Formula, Space group, Theory, Mean Co–neighbor distance (12 nearest neighbors) [angstrom]
orthorhombic Co5 Ni1 Pt2, "Immm, orthorhombic", DFT-PBEsol, 2.555
Co3Re, Imm2, DFT-PBE, 2.545